- K3VO3S (#11), N dopant on an O site, reduced coordinates (0.69, 0.25, 0.52), position 2e: r²SCAN with HSE06 band edges (remark: further charges may be stable) PL band width W(300 K) for electron capture by the 0 state 0.64 eV
- ordered ZnSe0.25S0.75 (#215), vacancy on the Zn sublattice, in the growth limit that most favours this defect: r²SCAN with HSE06 band edges (remark: further charges may be stable) defect formation energy of the +4 charge state for E_F at the valence band edge 2.67 eV, defect formation energy of the +3 charge state for E_F at the valence band edge 1.97 eV, defect formation energy of the +2 charge state for E_F at the valence band edge 1.74 eV, defect formation energy of the +1 charge state for E_F at the valence band edge 2.53 eV, defect formation energy of the 0 charge state for E_F at the valence band edge 2.69 eV, defect formation energy of the -1 charge state for E_F at the valence band edge 3.10 eV
- ScAu3 (#59), (001)-oriented surface, 2 Au termination above ScAu: DFT-r2SCAN surface energy γ 1.1 J m⁻²
- maricite-type AgMgVO4, (100)-oriented surface, half a plane of Mg termination above 3 O, from the bulk band edges: DFT-r2SCAN ionization potential (IP) 5.6 eV
- Cu2CdSnSeS3 (#8), (010)-oriented surface, half a plane of CuS termination above CdSnSeS, from the bulk band edges: DFT-HSE06 CBM depth below vacuum 5.2 eV
- NaCHN4·H2O (#51): r²SCAN+rVV10 exfoliation energy per unit area 54.6 meV/Å², per-atom exfoliation energy 99 meV atom⁻¹, monolayer ionization potential 6.69 eV, electron affinity of an isolated layer 1.15 eV, overall nucleus-to-nucleus thickness of the 2D sheet 4.98 Å
- β-Si3N4 (P63/m), Al on Si's site next to Ti on Si's site: DFT-HSE06 binding energy E_b (positive means attraction) for E_F at the VBM -0.03 eV, binding energy E_b (positive means attraction) for E_F at midgap 0.02 eV, binding energy E_b (positive means attraction) for E_F at the CBM -1.06 eV, binding energy E_b (positive means attraction) for neutral pair from neutral constituents -0.03 eV
- BaCaSn3 (#64), (001)-oriented surface, half a plane of Ba termination above BaSn: DFT-r2SCAN direction-averaged surface stress (tensile positive) 0.4 N/m
- corundum-type In2O3 (R-3c), In vacancy: r²SCAN with HSE06 band edges (remark: further charges may be stable) (+3/+2) CTL above the VBM 0.50 eV, (+3/+2) CTL below the CBM 2.23 eV, (+2/+1) CTL above the VBM 1.21 eV, (+2/+1) CTL below the CBM 1.52 eV
- Cu2SiSe3 (#9), N dopant on a Se site, position 4a, x/a = 0.39, y/b = 0.08, z/c = 0.14: r²SCAN with HSE06 band edges (0/-1) CTL above the VBM 0.05 eV, (0/-1) CTL below the CBM 1.35 eV
- La5Pt2 (#15), (100)-oriented surface, La termination above Pt: DFT-r2SCAN surface energy γ 0.8 J m⁻²
- C12H8MnN4S2 (C2/c), (110) surface, ending in 2 H (out of C3H2NS) over 2 C, C2H2, CNS, H, H, CH, C3NS (out of C3H2NS) and C: r²SCAN+rVV10 change in distance of the outermost H atoms from the slab midplane on relaxation -0.42 Å
- Mg3Pd4Ga (#139), (001)-oriented surface, half a plane of Mg termination above 2 Pd: DFT-r2SCAN surface energy γ 1.5 J m⁻²
- Ag2MnCr2Se6 (#12), (001)-oriented surface, half a plane of Ag termination above 3 Se: DFT-r2SCAN direction-averaged surface stress (tensile positive) -0.2 N/m
- La2MnZrS6 (#14), neutral vacancy on the Mn sublattice, manganese chemical potential at its upper limit: DFT-r2SCAN defect formation energy 3.2 eV
- InAlSb2 (I-42d), Sb on In's site: r²SCAN+rVV10 with HSE06 band edges (remark: further charges may be stable) no. of unpaired e⁻ (charge +2) 0.00, no. of unpaired e⁻ (charge +1) 1, no. of unpaired e⁻ (charge 0) 0.00